Formula	Case	Theory	Remark	log10 of the equilibrium fractional coverage by the intact molecule at 250 °C, ignoring reactions
Cu (111), bare	HfCl4 adsorbed on a full inhibitor layer of octylphosphonic acid (bound by OctPO3H2 → PC8H18O3* + ½ H2; 5.4 per nm²), 1.48 nm² cell, gas at 10 Pa	transition-state theory on optB88-vdW//r²SCAN+rVV10	not checked against measurements; with estimated vibrations	-9.2
a-SiO2 (4.1 OH/nm²)	Si(NCO)4 adsorbed on a full inhibitor layer of (dimethylamino)trimethylsilane (bound by SiMe3(NMe2) + H* → SiC3H9* + C2H7N; 2.8 per nm²), less one molecule per cell,, 1.45 nm² cell, gas at 10 Pa	transition-state theory on rev-vdW-DF2//r²SCAN+rVV10	not checked against measurements; one patch of a glass that a learned potential made; the slab has a lower form; with estimated vibrations	-7.5
clean c-TaN(100), distorted	butanal adsorbed, 1.54 nm² cell, gas at 10 Pa	transition-state theory on optB88-vdW//r²SCAN+rVV10	not checked against measurements; a bond of the adsorbed molecule is much longer than in the gas; its electronic state is in doubt; the ideal slab's distortion is peculiar to this cell	0.0
bare Ru(0001)	tricarbonyl(trimethylenemethane)ruthenium adsorbed on a full inhibitor layer of acetone (bound by acetone → C3H5O* + ½ H2; 4.4 per nm²), less one molecule per cell,, 1.57 nm² cell, gas at 10 Pa	transition-state theory on rev-vdW-DF2//r²SCAN+rVV10	not checked against measurements; it binds more strongly between the inhibitors; with estimated vibrations	-8.2